- (11-20) NiAs-type TiS surface, d_slab = 11.2 Å: PBEsol N(E) within ~0.2 eV of EF 0.776 states/eV per atom
- (11-20) PtAu3 surface (P-6m2, no. 187), d_slab = 8.4 Å: r²SCAN+SOC work function 5.06 eV